Calculated properties

With HSE, we obtain for interstitial H near the interface of orthorhombic HfO2(100) on amorphous SiO2 (4.0 Å into the orthorhombic HfO2 from interface 2, bonded to 1 O at charge +1, bonded to 3 Hf at charge -2) (remark: one site in one model; a metastable level; the H stays a proton, with its electrons on the stack's own atoms; this method missed its lab check; includes rebonding) an unrelaxed -1 → 0 transition level above the valence band of orthorhombic HfO2 of 0.52 eV, a structural relaxation energy after vertical charging, q = -1 to q = 0 of 1.83 eV and a ΔQ (0/-1) of 6.8 amu^½ Å.